Simulation summary

Sr₃Cu₂O₅ [Immm] by DFT (r2SCAN) => maximum local moment m_max 0.47 μ_B, magnetisation μ_0M 0.00 T, magnetic energy difference ΔE = E_other − E_FM (lowest-energy other order) -79 meV per magnetic atom
YScIn [P63/mmc] by r2SCAN+rVV10 (remark: the magnetic order is undecided) => maximum local moment m_max 0.52 μ_B, magnetisation μ_0M 0.00 T, Fermi-level spin polarization magnitude 0.00 %, magnetic energy difference ΔE = E_other − E_FM (lowest-energy other order) -2 meV per magnetic atom